Formula & Symmetry & Method & Energy of mixing ΔE$_{mix}$ (reference states: PbAt$_{2}$ and PbI$_{2}$, both in space group P63mc) [meV atom⁻¹] \\
\hline
Pb$_{4}$At$_{5}$I$_{3}$ & Cm & BEEF-vdW & 0.227 \\